DFT results

| Compound | Theory | Remark | N-H distance in the transition state (breaking bond) [Å] | Magnitude of the transition state's imaginary frequency (rigid slab) [cm-1] | Net Bader charge on the adsorbate in the transition state [e] | Zero-point correction to the forward barrier [eV] |
|---|---|---|---|---|---|---|
| Mo(NH2)F3* decomposition to Mo(NH)F3* + H* over Mo/N-terminated β-Mo2N(001) | rev-vdW-DF2 | the program warned about an electronic state | 1.40 | 1312 | -1.36 | -0.20 |